Computed values

At the r²SCAN level, tetragonal AuPd₆Zn (#123) shows a unscreened plasma energy of free electrons of 5.91 eV, a least unscreened plasma energy over polarisations of 5.77 eV, a plasmonic quality −ε1/ε2 at 633 nm of 0.59, a sunlight absorbed by an opaque piece of 30 %, a daylight through a 10 nm film of 26 % and a width of hyperbolic range of 0.00 eV.